Simulation summary

PBEsol run on Cs-Rb-Au compound CsRbAu [Cmcm] finished: net magnetic moment = 0.00 μB per atom
r2SCAN+D4 run on Cd2OF2 [I-42d] finished: calculated band gap = 1.47 eV
r²SCAN run on K₂NaInP₂ (potassium sodium indium phosphide) [Ibam] finished: electronic permittivity by r2SCAN = 5.84
r2SCAN+rVV10 run on pyrite-type MgTe₂ [Pa-3] finished: hole mass in the heaviest direction = 0.57 mₑ, holes' distance to the next band at their edge = 0.18 eV, electrons' least distance to the next band, among the states near their edge = 0.90 eV, holes' least distance to the next band, among the states near their edge = 0.00 eV